Computed values

When the recoil ejection of GaF2 from the surface of reconstructed amorphous InGaZnO4 with OH, plus 6.9 HF per nm² (kick along the outward normal to the group GaF2 as a whole, which has 2 Ga-O bonds to the surface and whose Ga lies 1.08 Å below the highest atom, 1.16 nm² cell at 0 K, one trajectory after a recoil of 11.92 eV) is calculated with r²SCAN molecular dynamics (remark: a learned potential made the glass), the kinetic energy of the GaF2 along the normal (at 151.3 fs) is 0.92 eV.